Q: What does DFT-r2SCAN give for Cu3AsSeS3 in Amm2?
A: The calculated band gap is 0.0 eV.

Task: estimate the HSE06+D3(BJ) result for C6H9N3S2 in P21.
Answer: calculated band gap 2.8 eV

Task: estimate the B1WC result for GaAl5SbAs5 in Pmm2.
Answer: calculated band gap 1.8 eV

Q: What does DFT-PBEsol give for La4AgZn2Al in C2/m (ordered variant in R-3m)?
A: The calculated band gap is 0.0 eV.

Task: estimate the mBEEF result for Sc4SbS2 in Cmcm (-4.5% biaxial strain in the (001) plane).
Answer: calculated band gap 0.0 eV

Task: estimate the DFT-HSE06 result for Ti2TaV3C4 in P-3m1 (pressure: 16 GPa).
Answer: calculated band gap 0.0 eV

Q: What does TM give for Ag3Pd2Sn in C2?
A: The calculated band gap is 0.0 eV.

Measurements on In0.5Ga0.5As (alloy, F-43m) find a band gap of 0.81 eV.
Q: What does DFT-r2SCAN give for ordered In0.5Ga0.5As in Imma?
A: The calculated band gap is 0.0 eV.

Task: estimate the DFT-r2SCAN result for In8AlGaP6Sb4 in C2 (+1.5% [100]/[010] shear strain).
Answer: calculated band gap 0.3 eV

Q: What does MVS give for CaWMnP2 in I-4m2?
A: The calculated band gap is 0.0 eV.

Task: estimate the HSE06+D3(BJ) result for AsCl3 (arsenic trichloride) in P21/c (pressure: 8 GPa).
Answer: calculated band gap 3.7 eV

Q: What does rev-vdW-DF2 give for K4Cu2AsSb in Amm2 (ε = -3% along [100], all other strain components zero)?
A: The calculated band gap is 1.1 eV.

Task: estimate the DFT-HSE06 result for Co2PdFe4 in I4mm ((110) plane strained biaxially by +0.8%).
Answer: calculated band gap 0.0 eV

Task: estimate the DFT-HSE06 result for ordered CdSe0.5Te0.5 in P3m1 ((11-20) plane strained biaxially by +3%).
Answer: calculated band gap 0.7 eV

Q: What does DFT-PBEsol give for ordered Nb0.75Ta0.25Mo in P4/mmm?
A: The calculated band gap is 0.0 eV.

Task: estimate the DFT (LDA) result for UPtSn in P-62m (+1.5% uniaxial strain along [1-100]).
Answer: calculated band gap 0.0 eV